DFT results

an optimally tuned hybrid (PBE-based) run on ordered AgIn0.5Ga0.5TeSe (C2) finished: tuned share of exact exchange at short range = 31.4 %, spread of the Wannier function that it's tuned on = 3.22 Å²
r²SCAN+U run on Ta2MoO6 (P2/m) finished: volume = 11.9 Å³/atom
r²SCAN+rVV10 run on Al7As5S3 (Pmc2_1) finished: bulk modulus = 57 GPa
r²SCAN run on Al4IrF15 (R-3c) finished: density = 4.46 g/cm³, energy above competing phases = 21 meV/atom, cohesive energy = 5.12 eV/atom
DD-r²SCANH with spin-orbit coupling run on LiSr3AlAs2Se2 (P2/m) finished: excess of the least direct gap over the band gap by DD-r2SCANH = 0.00 eV
r²SCAN run on HoCoSi (Pnma) finished: volume = 16.3 Å³/atom
r²SCAN+rVV10 run on BaZn3O4 (P3_121) finished: volume = 13.7 Å³/atom
RPBE run on Pt2GaSi (P21/m), slab: large (remark: −0.53 eV on another face) finished: adsorption energy of H by RPBE = -0.21 eV
r²SCAN run on In8Ga3AlAs12(3 3 -1) surface (P1) finished: surface energy = 0.62 J/m2
r²SCAN run on Cd3Hf5O13 (R-3) finished: bulk modulus = 174 GPa
HSE run on BaSn2O5 (C2/c) finished: calculated band gap = 3.14 eV
r²SCAN run on U3ZrN4 (Cmmm) finished: formation energy = -1.64 eV/atom